DFT results

r2SCAN+rVV10 run on Ru(0001) surface with a 1/4 ML p(2×2) oxygen adlayer in hcp hollow sites, Cl atom (in CH3ClSi; bonded to Si, and to Ru of the surface) of reacted SiMeCl3 (split into CH3ClSi (on O and Ru) and 2 × Cl (on Ru)), at a coverage of 0.99/nm² (remark: other products may be lower) finished: bonded Cl–Si distance = 2.24 angstrom, d(Cl–Ru_surf) = 2.53 angstrom, z − z(top heavy atom of the adsorbate-free surface) = 1.3 angstrom
r2SCAN+rVV10 run on hydroxylated wurtzite ZnO(10-10) (OH_t 3.0 nm⁻², OH_br 3.0 nm⁻², H2O 3.0 nm⁻²), Cl atom (in Cl3Si; bonded to Si; one of 3 alike) of the adsorbed product of the step O-H* + SiCl4 → O-SiCl3* + HCl, at a coverage of 0.75/nm² (remark: the product may have lower forms) finished: bonded Cl–Si distance = 2.05 angstrom, z − z(top heavy atom of the adsorbate-free surface) = 1.4 angstrom
r2SCAN+rVV10 run on β-Si3N4(10-10) (4.5 NH2/nm², 4.5 NH/nm²), Cl atom (bonded to Si; one of 4 alike) of intact adsorbed SiCl4, at a coverage of 0.76/nm² finished: bonded Cl–Si distance = 2.17 angstrom, z − z(top heavy atom of the adsorbate-free surface) = 2.7 angstrom
r2SCAN+rVV10 run on clean Si-Co-Si trilayer-terminated CoSi2(111), Cl atom (bonded to Si and Co of the surface; one of 2 alike) of reacted SnCl4 (split into Cl2Sn (on Co and Si) and 2 × Cl (on Co and Si)), at a coverage of 0.91/nm² (remark: other products may be lower) finished: d(Cl–Si_surf) = 2.21 angstrom, d(Cl–Co_surf) = 2.41 angstrom, z − z(top heavy atom of the adsorbate-free surface) = 1.7 angstrom
r2SCAN+rVV10 run on bare monoclinic HfO2(001), Cl atom (in Cl4Si2; bonded to Si; one of 4 alike) of reacted Si2Cl6 (split into Cl4Si2 (on O) and 2 × Cl (on Hf)), coverage 0.95 per nm² (remark: the surface is metastable, as it has a lower form; other products may be lower) finished: bonded Cl–Si distance = 2.03 angstrom, z − z(top heavy atom of the adsorbate-free surface) = 3.6 angstrom
r2SCAN+rVV10 run on hydroxylated α-Al2O3(1-102) surface with 4.1 terminal and 4.1 bridging OH groups per nm², Cl atom (in Cl3Si; bonded to Si; one of 3 alike) of reacted SiCl4 (split into Cl3Si (on O) and Cl (on Al)), at a coverage of 0.82/nm² (remark: other products may be lower) finished: bonded Cl–Si distance = 2.01 angstrom, z − z(top heavy atom of the adsorbate-free surface) = 1.7 angstrom